First-principles data

The reaction Si-CH3 + H2O → Si-OH + CH4 of one molecule with one Si-CH3 bond in OSG (SiCOH) with one methyl group per three Si atoms (modeled as Si₃₀C₁₀O₅₅H₃₀) (one bond selected for low E_TS, r = 1.83 Å, θ(Si–C–X) = 110°/111°/112°, nearest neighbors of attacked Si: 3 O and 1 C, of leaving C: 3 H and 1 Si) was studied in PBE0-D3(BJ) on r2SCAN+rVV10 geometries (remark: the same calculation in r2SCAN+rVV10 missed its lab check on reaction energies; the glass is a bond-switching model), where its reaction energy E_rxn (w.r.t. the isolated molecule and bare glass, by-product outgassed, negative if downhill) equals -1.16 eV.

The complex formed by a Ga-site vacancy and a W substitutional on In in InGaZnO₄ (IGZO) in P2/m (Ga and Zn ordered in rows, charge +2, spin 1, on the In site with 6 O at a mean 2.19 Å, about C1 symmetry, nucleus: W with 7 O at 1.79 to 2.44 Å, part of the defect, 4.5 Å from the atom with the most spin) was studied in HSE06, where its local spin population from Voronoi analysis equals 0.000 electrons.